First-principles data

Crystal & Space group & Case & Theory & Remark & Result \\
\hline
one Cr atom on a free-standing trigonal-prismatic (1H) WSe$_2$ monolayer with two adjacent Se top-bottom pairs missing & - & relaxed adsorption geometry & r2SCAN+rVV10 & - & Bader charge of Cr 0.69 e; Cr magnetic moment (Hirshfeld) 4.04 μB; net magnetic moment (spin) 4 μB; d$_{min}$(Cr–W) 2.67 angstrom; d$_{min}$(Cr–Se) 2.68 angstrom \\
single Cr atom on freestanding monolayer 1H-MoS$_2$ with an O_S substitutional defect in the upper face & - & at its adsorption site for approach from above & r2SCAN+rVV10 & - & Bader charge of Cr 0.81 e; Cr magnetic moment (Hirshfeld) 4.59 μB; net magnetic moment (spin) 6 μB; d$_{min}$(Cr–O) 2.07 angstrom; d$_{min}$(Cr–S) 2.48 angstrom; d$_{min}$(Cr–Mo) 2.92 angstrom \\
bare NiSi(010), in the setting Pnma, whose b is the shortest axis & - & Cr atom (in C5CrO5; bonded to 5 C, and to Si and Ni of the surface) of reacted Cr(CO)6 (split into C5CrO5 (on Ni and Si) and CO (on Ni)), coverage 0.89 per nm² & r2SCAN on r2SCAN+rVV10 geometries & the thin slab distorts; the surface is metastable, as it has a lower form; other products may be lower & ground-state QTAIM charge of Cr 1.11 e; Bader charge on Cr in the core-hole state, including the charge of the hole 0.85 e; adsorbate's uptake of Bader electrons in response to core ionisation (overstates the charge transfer) 0.88 \\
Al$_3$Sc & #221 & substitutional Cr on the Al site at a superlattice intrinsic stacking fault on the (111) plane, 1/3[$\bar{1}$$\bar{1}$2] translation across the fault plane & r²SCAN & - & Bader charge of Cr at the site nearest the fault plane -0.22 e; nearest-neighbour distance of Cr at the site closest to the fault plane 2.771 angstrom; net atomic charge of Cr from Bader analysis, far from the fault -0.16 e; d$_{NN}$(Cr) far from the fault 2.842 angstrom; relaxation volume Ω$_{rel}$ in the bulk-like region distant from the fault 2.1 Å³ \\
one Cr atom on a perfect, vacancy-free 1T-TiS$_2$ ML sheet (freestanding) & - & relaxed adsorption geometry & r2SCAN+rVV10 & - & Bader charge of Cr 1.07 e; d$_{min}$(Cr–S) 2.27 angstrom; d$_{min}$(Cr–Ti) 3.11 angstrom \\
Cu & #225 & (111) cleavage through a layer of substitutional Cr on Cu sites, Cr coverage 4.52 atoms nm⁻² or 1 per 4 primitive 1×1 cells of the plane, no net cell charge, cut through a 2.06 Å interlayer gap, Cr embedded in the bulk before separation & r²SCAN & - & Bader charge on Cr 0.73 e; d$_{min}$(Cr-Cu) 2.527 angstrom; Cr site moment, m(Cr) 3.21 μB; expansion perpendicular to the sheet 0.10 angstrom \\
Ru & #194 & Cr replacing Ru at the peak of the γ-surface path for a 1/3[$\bar{1}$2$\bar{1}$0] displacement on (10$\bar{1}$0) & r²SCAN & - & Bader charge of Cr at the site nearest the fault plane 0.87 e; nearest-neighbour distance of Cr at the site closest to the fault plane 2.535 angstrom; net atomic charge of Cr from Bader analysis, far from the fault 0.85 e; d$_{NN}$(Cr) far from the fault 2.631 angstrom; relaxation volume Ω$_{rel}$ in the bulk-like region distant from the fault -0.9 Å³ \\
Cr/1H-TaS$_2$ free-standing monolayer with one S2 double vacancy, both S atoms of a column removed (one Cr atom) & - & relaxed adsorption geometry & rev-vdW-DF2 & - & Bader charge of Cr 0.60 e; Cr magnetic moment (Hirshfeld) 3.35 μB; net magnetic moment (spin) 2.12 μB; d$_{min}$(Cr–S) 2.32 angstrom; d$_{min}$(Cr–Ta) 2.69 angstrom \\
one Cr atom on free-standing pristine monolayer h-BN, at 6% biaxial tension & - & where it lands & r2SCAN+rVV10 & - & Bader charge of Cr 0.15 e; Cr magnetic moment (Hirshfeld) 5.55 μB; net magnetic moment (spin) 6 μB; d$_{min}$(Cr–N) 2.44 angstrom \\
single Cr atom on free-standing graphene with a four-atom hole made by removing one C and the three atoms bonded to it, whose 6 rim atoms each carry one H & - & relaxed adsorption geometry & r2SCAN+rVV10 & - & Bader charge of Cr 0.97 e; Cr magnetic moment (Hirshfeld) 4.06 μB; net magnetic moment (spin) 4 μB; d$_{min}$(Cr–C) 2.05 angstrom \\
RuAl(110) (clean surface) & - & Cr atom (in C5CrO5; bonded to 5 C and O, and to 2 Al of the surface) of reacted Cr(CO)6 (split into C5CrO5 (on Al and Ru) and CO (on Al and Ru)), surface coverage 1.00 nm⁻² & r2SCAN on r2SCAN+rVV10 geometries & other products may be lower & ground-state QTAIM charge of Cr 1.04 e; Bader charge on Cr in the core-hole state, including the charge of the hole 0.79 e; adsorbate's uptake of Bader electrons in response to core ionisation (overstates the charge transfer) 0.95 \\
bare Si(100), with buckled dimers (p(2×2)) & - & Cr atom (bonded to 6 C) of intact adsorbed Cr(CO)6, coverage 0.85 per nm² & r2SCAN on r2SCAN+rVV10 geometries & - & ground-state QTAIM charge of Cr 1.23 e \\
Ta & Im-3m & Cr on Ta's site at the top of the slip by 1/2[1-11] on (110) & r²SCAN & - & Bader charge of Cr at the site nearest the fault plane -0.14 e; nearest-neighbour distance of Cr at the site closest to the fault plane 2.747 angstrom; net atomic charge of Cr from Bader analysis, far from the fault -0.07 e; d$_{NN}$(Cr) far from the fault 2.833 angstrom; relaxation volume Ω$_{rel}$ in the bulk-like region distant from the fault -4.1 Å³ \\
one Cr atom on free-standing monolayer 1T-ZrS2 with two S vacancies, one in each face and as close as they can be & - & where it lands & r2SCAN+rVV10 & - & Bader charge of Cr 0.22 e; d$_{min}$(Cr–S) 2.37 angstrom; d$_{min}$(Cr–Zr) 2.88 angstrom \\
single Cr atom on freestanding 1T-HfSe$_2$ monolayer with two Se vacancies at nearest sites on opposite faces & - & relaxed adsorption geometry & r2SCAN+rVV10 & - & Bader charge of Cr 0.13 e; d$_{min}$(Cr–Se) 2.54 angstrom; d$_{min}$(Cr–Hf) 2.83 angstrom \\
gaseous dichlorodioxochromium (CrO2Cl2) & - & Cr atom (bonded to 2 O and 2 Cl), gas phase, single molecule & r2SCAN on r2SCAN+rVV10 geometries & - & ground-state QTAIM charge of Cr 1.95 e; Bader charge on Cr in the core-hole state, including the charge of the hole 1.70 e \\
bare Ir(111) slab & - & Cr atom (in C4CrO4; bonded to 4 C, and to 3 Ir of the surface) of reacted Cr(CO)6 (split into C4CrO4 (on Ir) and 2 × CO (on Ir)), surface coverage 0.98 nm⁻² & r2SCAN on r2SCAN+rVV10 geometries & other products may be lower & ground-state QTAIM charge of Cr 1.15 e; Bader charge on Cr in the core-hole state, including the charge of the hole 0.88 e; adsorbate's uptake of Bader electrons in response to core ionisation (overstates the charge transfer) 1.01 \\
RhAl & #221 & Cr_Al at the (110) APB, 1/2[1$\bar{1}$1] translation, with the structure then moved off ideal parallel to the fault plane & r²SCAN & - & Bader charge of Cr at the site nearest the fault plane 0.88 e; nearest-neighbour distance of Cr at the site closest to the fault plane 2.53 angstrom; net atomic charge of Cr from Bader analysis, far from the fault 0.90 e; d$_{NN}$(Cr) far from the fault 2.613 angstrom; relaxation volume Ω$_{rel}$ in the bulk-like region distant from the fault 1.6 Å³ \\
Au & Fm-3m & Cr on Au's site at the coherent twin boundary on (111) & r²SCAN & - & Bader charge of Cr at the site nearest the fault plane 1.02 e; nearest-neighbour distance of Cr at the site closest to the fault plane 2.885 angstrom; net atomic charge of Cr from Bader analysis, far from the fault 1.03 e; d$_{NN}$(Cr) far from the fault 2.886 angstrom; relaxation volume Ω$_{rel}$ in the bulk-like region distant from the fault -1.8 Å³ \\
TiN & #225 & Cr substituting for Ti at the cation-centred (111) coherent twin boundary & r²SCAN & - & Bader charge of Cr at the site nearest the fault plane 1.33 e; nearest-neighbour distance of Cr at the site closest to the fault plane 2.131 angstrom; net atomic charge of Cr from Bader analysis, far from the fault 1.56 e; d$_{NN}$(Cr) far from the fault 2.088 angstrom; relaxation volume Ω$_{rel}$ in the bulk-like region distant from the fault -1.1 Å³ \\
gaseous hexacarbonylchromium (Cr(CO)6) & - & Cr atom (bonded to 6 C), gas phase, single molecule & r2SCAN on r2SCAN+rVV10 geometries & - & ground-state QTAIM charge of Cr 1.21 e; Bader charge on Cr in the core-hole state, including the charge of the hole 1.00 e \\